DFT results

formula	symmetry	method	result
triclinic C13H11ClN2OPt	#2	r²SCAN+rVV10	2p orbital population per N atom (occupied states) 3.3; normalized first moment of the occupied N 2p projected density of states about the VBM -6.36 eV; 1s orbital population per H atom (occupied states) 0.7; normalized first moment of the occupied H 1s projected density of states about the VBM -6.21 eV; 5d orbital population per Pt atom (occupied states) 8.3; normalized first moment of the occupied Pt 5d projected density of states about the VBM -2.42 eV
tetragonal PdSb2O6	#136	DFT (r2SCAN)	2p orbital population per O atom (occupied states) 5.0; normalized first moment of the occupied O 2p projected density of states about the VBM -4.29 eV
tetragonal MgGaAlTe4	#82	r²SCAN+rVV10	4s orbital population per Ga atom (occupied states) 1.1; normalized first moment of the occupied Ga 4s projected density of states about the VBM -6.71 eV; 4p orbital population per Ga atom (occupied states) 1.9; 3p orbital population per Al atom (occupied states) 1.9; 5s orbital population per Te atom (occupied states) 1.7; normalized first moment of the occupied Te 5s projected density of states about the VBM -10.57 eV
monoclinic K2Sm2USe6	#12	r²SCAN+rVV10	3p orbital population per K atom (occupied states) 6.0; normalized first moment of the occupied K 3p projected density of states about the VBM -13.81 eV; 5d orbital population per Sm atom (occupied states) 1.8; 6d orbital population per U atom (occupied states) 2.3; 5f orbital population per U atom (occupied states) 2.9; normalized first moment of the occupied U 5f projected density of states about the VBM -0.60 eV
cubic (NH4)2ReBr6	#225	r²SCAN+rVV10	4p orbital population per Br atom (occupied states) 5.4; normalized first moment of the occupied Br 4p projected density of states about the VBM -2.33 eV
orthorhombic LiTl2SnI5	#36	r²SCAN+rVV10	5p orbital population per I atom (occupied states) 5.3; normalized first moment of the occupied I 5p projected density of states about the VBM -1.86 eV
tetragonal Ba2Ir3AuSn4	#115	DFT (r2SCAN)	5p orbital population per Ba atom (occupied states) 6.0; centre of gravity of the occupied Ba 5p states with respect to the Fermi energy -13.31 eV; 5d orbital population per Ir atom (occupied states) 8.3; centre of gravity of the occupied Ir 5d states with respect to the Fermi energy -2.17 eV; 5d orbital population per Au atom (occupied states) 9.7; centre of gravity of the occupied Au 5d states with respect to the Fermi energy -5.09 eV
tetragonal Sc2Rh5ZnB2	#127	DFT (r2SCAN)	2p orbital population per B atom (occupied states) 2.5; centre of gravity of the occupied B 2p states with respect to the Fermi energy -4.40 eV
monoclinic Pb2UTeO8	#14	DFT (r2SCAN)	5f orbital population per U atom (occupied states) 2.5; normalized first moment of the occupied U 5f projected density of states about the VBM -2.10 eV; 5s orbital population per Te atom (occupied states) 0.7; normalized first moment of the occupied Te 5s projected density of states about the VBM -9.37 eV; 5p orbital population per Te atom (occupied states) 1.2; normalized first moment of the occupied Te 5p projected density of states about the VBM -5.33 eV
tetragonal Pd8Sb	#139	DFT (r2SCAN)	4d orbital population per Pd atom (occupied states) 9.3; centre of gravity of the occupied Pd 4d states with respect to the Fermi energy -2.55 eV; 5s orbital population per Sb atom (occupied states) 1.5; centre of gravity of the occupied Sb 5s states with respect to the Fermi energy -10.26 eV; 5p orbital population per Sb atom (occupied states) 3.0; centre of gravity of the occupied Sb 5p states with respect to the Fermi energy -4.90 eV
orthorhombic Ca2Ni5Zn5	#47	DFT (r2SCAN)	3d orbital population per Ni atom (occupied states) 9.1; centre of gravity of the occupied Ni 3d states with respect to the Fermi energy -1.63 eV; 3d orbital population per Zn atom (occupied states) 10; centre of gravity of the occupied Zn 3d states with respect to the Fermi energy -7.48 eV
orthorhombic K3Na2SnBi3	#73	r²SCAN+rVV10	3p orbital population per K atom (occupied states) 6.0; normalized first moment of the occupied K 3p projected density of states about the VBM -14.82 eV; 5s orbital population per Sn atom (occupied states) 1.4; normalized first moment of the occupied Sn 5s projected density of states about the VBM -7.17 eV; 5p orbital population per Sn atom (occupied states) 2.5; 6s orbital population per Bi atom (occupied states) 1.8